First-principles data

gaseous GeI4, name: germanium tetraiodide / B2GP-PLYP-D3(BJ)//ωB97X-D3(BJ) (remark: not checked against measurements; probably a little low, as the bonds to iodine come out too short) / electron affinity at the fixed neutral geometry 1.73 eV / E(neutral) − E(anion) at the anion's equilibrium geometry 2.86 eV
gaseous BClBr2, name: dibromochloroborane / r2SCAN-D4//ωB97X-D3(BJ) (remark: not checked against measurements) / electron affinity at the fixed neutral geometry 0.28 eV / adiabatic electron affinity 0.92 eV / E(neutral) − E(anion) at the anion's equilibrium geometry 1.98 eV